Computed values

Calculations on BaSrIr2O6 in P3m1 with rVV10 (remark: doubtful: the cell and its end members may not have kept one structure) yield a mixing enthalpy with respect to P63mc BaIrO3 and P63mc SrIrO3 of 6.283 meV/atom.